First-principles data

According to r2SCAN, PtAg₂ [P3̄m1] has a density of 13.93 g/cm³, an energy above competing phases of 0 meV/atom, a cohesive energy of 3.85 eV/atom and a states at Fermi level of 0.35 per eV per atom.
According to isotropic Eliashberg theory in PBEsol, BaCd₄Ge₂ [P4₂/mnm] has a superconducting temperature by isotropic Eliashberg theory of 2.2 K.
According to r2SCAN, ilmenite-type LiNbO₃ has a magnetic moment of 0.0 μB/atom.
At the r²SCAN+rVV10 level, a (1 1 1)-oriented surface of HfSb₂ [P4/nmm] shows a work function of 4.6 eV.
According to r2SCAN, CuNiSbS3 [P212121] has a lattice thermal conductivity along a at 300 K by the Boltzmann equation in r2SCAN of 2.33 W/(m K), a lattice thermal conductivity along b at 300 K by the Boltzmann equation in r2SCAN of 3.85 W/(m K), a lattice thermal conductivity along c at 300 K by the Boltzmann equation in r2SCAN of 2.19 W/(m K), a free path beyond which half of the heat is carried at 300 K by the Boltzmann equation in r2SCAN of 67.6 nm, a mean lattice thermal conductivity with one isotope of each element at 300 K by the Boltzmann equation in r2SCAN of 2.82 W/(m K) and a share of the heat-carrying phonons' scattering that is by four-phonon collisions at 300 K by the Boltzmann equation in r2SCAN of 8.7 %.
According to r²SCAN0, grossular (Ca₃Al₂Si₃O₁₂) has a static dielectric constant of 8. In the lab, it shows a static permittivity of 8.53 (grossular, 298 K).
At the r²SCAN+rVV10 level, Cs₃AgSe₂ [R3̄c] shows a volume of 44 Å³/atom.
At the RPBE against the same mixture relaxed again level, BaLaO [P4/nmm] (compare: mixture) shows an energy in RPBE above the mixture of its competing phases of 29 meV per atom.
At the r2SCAN level, Sc2ZnS [R-3m] shows a calculated band gap of 0.0 eV.
According to r²SCAN+U, Ba₂NiUO₆ [Fm3̄m] has a share of the positive part of the expansion at 300 K that modes with a negative Grüneisen parameter cancel, by r2SCAN+U of 0.00 % and a mean linear thermal expansion at 300 K in the full quasi-harmonic approximation by r2SCAN+U of 11.8 10⁻⁶/K.
At the r2SCAN level, Zr6CdTl [Fm-3m] shows a formation energy of -0.1 eV/atom.
According to r²SCAN, harmonic, calcite-type AlBO₃ has a lowest optical phonon at Γ (negative if imaginary) by r2SCAN of 322 cm⁻¹, a highest phonon at Γ without the LO shift by r2SCAN of 1266 cm⁻¹, a lowest phonon among the waves that double the cell (negative if imaginary) by r2SCAN of 201 cm⁻¹, a most imaginary phonon (negative, or 0 if there is none) by r2SCAN of 0 cm⁻¹, a top of the phonon spectrum by r2SCAN of 1452 cm⁻¹ and a mean phonon frequency by r2SCAN of 615.9 cm⁻¹.